Calculated properties

HSE06 on r²SCAN+rVV10 geometries gives wurtzite AlN with In on 4.17% of the cation sites and Lu on 4.17% of the cation sites (stress-free, one quasi-random Al44In2Lu2N48 cell, uniform polarization reversal through the layered hexagonal structure) (remark: not checked against measurements) a ferroelectric switching barrier of 233.4 meV per formula unit.